Formula & Space group & System & Method & Remark & Result & expt. \\
\hline
C & Fd-3m & (111) surface, 16.4 Å film, hydrogen-capped & rSCAN & - & VBM depth below vacuum 3.57 eV & - \\
Co10Ag3Pd & Pm & - & LDA & doubtful: it includes the strain energy of another functional's geometry & alloy formation enthalpy from the R-3m parent compounds Co5Pd2 and Co5Ag2 2.514 meV/atom & - \\
cadmium(II) oxide (CdO) & - & (001)-oriented slab, about 12 Å thick, with Fe for the outermost Cd & PBEsol & - & magnetization M 0.83 Bohr magnetons per atom & - \\
CuAgInSn & P3m1 & (11-20) surface, 6.4 Å film & MACE-MPA-0 (machine-learned potential) & - & surface energy 0.54 J m-2 & - \\
trigonal stannic oxide (SnO2) & P3_121, No. 152 & (0001) facet, 10.4 Å film & r²SCAN & - & electron affinity (EA) 5.42 eV & SnO2 (rutile, P42/mnm): electron affinity = 4.5 eV (approximate, from conduction band minimum versus vacuum) \\
tungsten diselenide (WSe2) & - & two-dimensional (2D) nanosheet & r²SCAN & - & cell length a 3.316 Å; mean nearest-neighbour (NN) spacing 2.536 Å; z_max − z_min of the atomic positions 3.325 Å; mean Se–neighbor distance (3 nearest neighbors) 2.536 Å & - \\
trigonal Mg2Zn2S3Se & P3m1, No. 156 & neutral Mg self-interstitial (Mg_i), 32-atom cell & PBEsol+D3(BJ) & - & theoretical largest energy gap near the Fermi level 0.621 eV; theoretical highest occupied to lowest unoccupied eigenvalue gap 0.621 eV & - \\
monoclinic HfPtSe3Te & Pm, No. 6 & - & r2SCAN+D3(BJ) & - & mean atomic volume 24.1 Å³ per atom & - \\
WC-type tantalum mononitride & - & neutral N vacancy defect (Vac_N), 36-atom cell, Ta-rich & r²SCAN & - & formation enthalpy 2.64 eV & - \\
monoclinic CoCu(100) surface & C2/m, No. 12 & 20.6 Å film & PBE & - & surface energy 1.64 J m-2 & - \\
elemental silver (Ag) & - & (0001)-oriented slab, about 14 Å thick, with Rh for the outermost Ag & LDA & doubtful & magnetization M 0.19 Bohr magnetons per atom & - \\
hexagonal vanadium disilicide(0001) surface & - & 10.6 Å film & PBE & - & surface energy 2.09 J m-2 & - \\
trigonal TaMoCN & P3m1, No. 156 & substitutional Sb on the Ta site (Sb_Ta) (site 3 of 3), 16.7% Sb & r²SCAN & - & cell length a 2.969 Å; unit-cell edge length c 17.74 Å; change in cell volume per atom 5.570 % & - \\
Ta3NbN4O4 & Cm & neutral Ta interstitial, 36-atom cell & r²SCAN & - & maximum atomic displacement in the host lattice 0.426 Å & - \\
triclinic MgSnZn2O4 & P1, No. 1 & - & PBEsol & - & cell length a 3.279 Å; b lattice parameter 5.746 Å; unit-cell edge length c 5.905 Å; ρ 5.354 g cm⁻³; mean nearest-neighbour (NN) spacing 1.992 Å; mean Sn–neighbor distance (4 nearest neighbors) 2.286 Å & - \\
ZnTe & F-43m & neutral Zn vacancy, 32-atom cell & PBEsol & - & theoretical largest energy gap near the Fermi level 1.263 eV; theoretical highest occupied to lowest unoccupied eigenvalue gap 0.000 eV & undoped ZnTe (zinc blende, F-43m): band gap = 2.25 eV \\
orthorhombic Ti9Se2(010) surface & Pbam, No. 55 & 15.3 Å film & SevenNet-0 (machine-learned potential) & - & surface energy 1.23 J m-2 & - \\
rhombohedral ordered PbS0.5Se0.5 & R-3m, No. 166 & - & PBEsol & - & cell length a 4.246 Å; unit-cell edge length c 20.78 Å & - \\
monoclinic Ni3Al5 & C2/m, No. 12 & substitutional Fe on the Ni site (Fe_Ni) (site 2 of 2), 16.7% Fe & r²SCAN & - & average DOS within approximately ±0.4 eV of the Fermi level 0.387 states/eV per atom; spin polarization near the Fermi level -9.24 %; M_tot per cell 2.216 μB; max. atomic spin moment m_s 2.282 μB & - \\
MgZnO2 & R3m & (11-20) surface, 8.2 Å film & PBE & - & surface energy 1.10 J m-2 & - \\
PtCoO2 & R-3m & (11-20) surface, 5.6 Å film & PBE+U & doubtful: it includes the strain energy of another functional's geometry & surface energy 1.67 J m-2 & - \\
monoclinic MgCd4Zn3O8 & Pm, No. 6 & substitutional Ga on the Cd site (Ga_Cd) (site 2 of 4), 12.5% Ga & PBEsol & - & theoretical largest energy gap near the Fermi level 0.230 eV; theoretical highest occupied to lowest unoccupied eigenvalue gap 0.000 eV & - \\
NbAs2 & C2/m & (100) surface, 8.1 Å film & LDA & - & WF 4.82 eV & - \\
cubic Ga4PN3 & P-43m, No. 215 & - & PBEsol+D3(BJ) & doubtful: it includes the strain energy of another functional's geometry & alloy formation enthalpy from the F-43m parent compounds GaP and GaN 203.8 meV/atom & - \\
trigonal ScGe2SbTe5 & P3m1, No. 156 & substitutional Ga on the Ge site (Ga_Ge) (site 2 of 2), 1 in 8 & rVV10 & - & substitution energy E_sub -0.14 eV & - \\
GeSnSSe & R3m & (11-20) surface, 6.0 Å film & r²SCAN & - & VBM depth below vacuum 5.15 eV & - \\
cubic IrSn2(111) surface & Fm-3m, No. 225 & 11.0 Å film & r²SCAN & - & average DOS within approximately ±0.2 eV of the Fermi level 0.622 states/eV per atom & - \\
cubic lithium antimonide (Li3Sb) & Pm-3m, No. 221 & (111) facet, 9.5 Å film & LDA & - & WF 4.06 eV & - \\
tetragonal HfGeTiSiO8 & I-4m2, No. 119 & - & SevenNet-l3i5 (machine-learned potential) & - & mean atomic volume 11.1 Å³ per atom & - \\
trigonal Mg4SnSi3N8 & P3m1, No. 156 & - & r²SCAN & doubtful & hole effective mass m_h* harmonically averaged over directions 0.995 m_0 & - \\
orthorhombic TiRuO4 & Cmmm, No. 65 & - & AM05 & - & magnetization M 0.17 Bohr magnetons per atom & - \\
monoclinic AlInGa6N8 & Cm, No. 8 & - & r²SCAN & - & ρ 5.923 g cm⁻³; mean nearest-neighbour (NN) spacing 1.943 Å; cell length a 11.89 Å; b lattice parameter 3.216 Å; unit-cell edge length c 11.16 Å; conventional unit cell angle β 118.0 ° & - \\